Within transition-state theory on r2SCAN+rVV10, the reaction C2H2N3* + H2 → triazole + H* at a full inhibitor layer of 1,2,4-triazole (bound by triazole + OH* → C2H2N3* + H2O; 3.4 per nm²) on amorphous SiO2 film surface with an areal OH density of 4.1/nm² (1.45 nm² cell, gas at 10 Pa) (remark: this method missed its lab check on layers' densities and losses; one patch of a glass that a learned potential made; the slab has a lower form) is found to have a log10 of the rate coefficient for desorption of the gaseous product in s⁻¹ at 250 °C of 10.7 and a base-10 logarithm of the reactive sticking coefficient, 250 °C of -15.5.